DFT results

Q: What does DFT-PBEsol give for orthorhombic AlGaSe3 (#25) (1:1 superlattice)?
A: The E_form is -0.7 eV atom⁻¹.

Q: What does rev-vdW-DF2 give for hexagonal Ga2TeS (#186)?
A: The E_form is -0.5 eV atom⁻¹.

Task: estimate the DFT-r2SCAN result for monoclinic In2Te (#12) (remark: doubtful).
Answer: E_form -0.3 eV atom⁻¹
As measured, In2Te (phase not stated) has a formation enthalpy of -19 kcal/mol, or -0.275 eV/atom (298 K).

Q: What does PET-OMat-S (machine-learned potential) give for Ba2Cu2AsSb (Pmma)?
A: The E_form is -0.7 eV atom⁻¹.

Q: What does DFT-PBEsol give for tetragonal Sc2Ru (#123)?
A: The E_form is -0.4 eV atom⁻¹.

Task: estimate the LAK result for monoclinic Ca2LaScCu2Se6 (#6) (1:1 superlattice) (remark: doubtful: it includes the strain energy of another functional's geometry).
Answer: E_form -1.6 eV atom⁻¹

Task: estimate the DFT-r2SCAN result for orthorhombic LaSc3As4 (#65).
Answer: E_form -1.6 eV atom⁻¹

Q: What does DFT-r2SCAN give for orthorhombic MnNiSi?
A: The E_form is -0.5 eV atom⁻¹.

Q: What does MS1 give for Al2Te3 (I41md)?
A: The E_form is -0.5 eV atom⁻¹.
Experimentally, Al2Te3 (phase not stated) has a formation enthalpy of -0.676 eV/atom (298 K, combustion microbomb calorimetry).

Q: What does DFT-HSE06 give for orthorhombic Mo2RhCu5 (#38) (remark: doubtful: it includes the strain energy of another functional's geometry)?
A: The E_form is 0.3 eV atom⁻¹.

Task: estimate the MACE-MPA-0 (machine-learned potential) result for PdAl2 (Fm-3m).
Answer: E_form -0.6 eV atom⁻¹

Q: What does DFT-PBEsol give for xenotime-type ScPO4?
A: The E_form is -3.0 eV atom⁻¹.

Q: What does SCAN give for VWB2 (Imm2) (remark: doubtful: it includes the strain energy of another functional's geometry)?
A: The E_form is 0.1 eV atom⁻¹.

Q: What does r²SCAN+D3(BJ) give for rhombohedral NaLiCa2Cl6 (#146) (1:1 superlattice) (remark: doubtful: it includes the strain energy of another functional's geometry)?
A: The E_form is -2.5 eV atom⁻¹.

Q: What does DFT-PBEsol give for trigonal Au4In4SnBi (#156) (2:2 superlattice)?
A: The E_form is 0.0 eV atom⁻¹.

Task: estimate the DFT-HSE06 result for rhombohedral NaLiPbGeBr3Cl3 (#146) (1:1 superlattice).
Answer: E_form -1.3 eV atom⁻¹